First-principles data

indium(III) phosphide (under biaxial strain of -2% in the (110) plane) was studied in CHGNet 0.3.0 (machine-learned potential), where its E_strained − E_unstrained equals 1.830 meV per atom and its mean biaxial stress (tension positive) equals -0.496 GPa.

Within PET-OMat-S (machine-learned potential), the mercury phosphide HgP2 (Pna21, no. 33) (uniaxial strain ε = +1.5% along [001]) is found to have an E_strained − E_unstrained of 0.950 meV per atom and a σ (uniaxial, tension positive) of 0.862 GPa.

Within SevenNet-l3i5 (machine-learned potential), MgZn4Se2Te3 (R3m) (+2% uniaxial strain along [1-100], other dimensions held) is found to have an E_strained − E_unstrained of 2.603 meV per atom and a σ (uniaxial, tension positive) of 1.465 GPa.

Within MACE-MPA-0 (machine-learned potential), MgCu2SiSe4 (Pmn21, no. 31) (uniaxial strain ε = -1.2% along [010]) is found to have an E_strained − E_unstrained of 0.546 meV per atom and a σ (uniaxial, tension positive) of -0.640 GPa.

Within DFT-PBEsol, alpha-cristobalite SiO2 (P41212) (+2% uniaxial strain along [001]) is found to have an E_strained − E_unstrained of 0.769 meV per atom and a σ (uniaxial, tension positive) of 0.833 GPa.

Within DFT (LDA), Cu2InAlSe4 (I-4) (+1.5% biaxial strain in the (001) plane) is found to have an E_strained − E_unstrained of 2.173 meV per atom and a mean biaxial stress (tension positive) of 1.097 GPa.

Al2BAs3 (P3m1, no. 156) (uniaxial strain ε = -0.5% along [0001]) was studied in N12, where its E_strained − E_unstrained equals 0.286 meV per atom and its σ (uniaxial, tension positive) equals -0.906 GPa.

Within DFT-PBEsol, MgPb2SnS4 (P2/m) (-1.2% uniaxial strain along [100]) is found to have an E_strained − E_unstrained of 0.642 meV per atom and a σ (uniaxial, tension positive) of -0.738 GPa.

Within DFT (r2SCAN), the sodium rubidium thallium fluoride NaRb2TlF6 (R-3, no. 148) (-2.25% biaxial strain in (0001), no Poisson relaxation) is found to have an E_strained − E_unstrained of 5.512 meV per atom and a mean biaxial stress (tension positive) of -2.459 GPa.

GaAlAsSb (P3m1) (-3.6% biaxial strain in the (0001) plane) was studied in PET-OMat-S (machine-learned potential), where its E_strained − E_unstrained equals 29.41 meV per atom and its mean biaxial stress (tension positive) equals -5.087 GPa.

Within hybrid DFT (HSE06), MnFe2Si (Fm-3m) (-0.8% biaxial strain in the (110) plane) (remark: doubtful) is found to have an E_strained − E_unstrained of -83.08 meV per atom and a mean biaxial stress (tension positive) of -1.635 GPa.

Within DFT (LDA), the sodium aluminum selenide NaAlSe2 (C2/c, no. 15) (under biaxial strain of -1.6% in the (001) plane) (remark: doubtful: it relaxed to a cell whose proportions differ from the given one's by over 8%) is found to have an E_strained − E_unstrained of 1.651 meV per atom and a mean biaxial stress (tension positive) of -0.742 GPa.

Within DFT (LDA), SiGe (P-4m2, no. 115) (uniaxial strain ε = +3% along [100]) is found to have an E_strained − E_unstrained of 8.140 meV per atom and a σ (uniaxial, tension positive) of 3.997 GPa.

the barium lanthanum tantalum oxide Ba2LaTaO6 (R-3, no. 148) (under biaxial strain of -1% in the (0001) plane) was studied in PET-OMat-S (machine-learned potential), where its E_strained − E_unstrained equals 2.099 meV per atom and its mean biaxial stress (tension positive) equals -2.004 GPa.

indium gallium zinc oxide (R3m, no. 160) (uniaxial strain ε = -0.75% along [1-100]) was studied in PET-OMat-S (machine-learned potential), where its E_strained − E_unstrained equals 0.335 meV per atom and its σ (uniaxial, tension positive) equals -1.150 GPa.

lithia (Pnma, no. 62) (under biaxial strain of -1.2% in the (001) plane) was studied in vdW-DF3-opt1, where its E_strained − E_unstrained equals 1.361 meV per atom and its mean biaxial stress (tension positive) equals -2.364 GPa.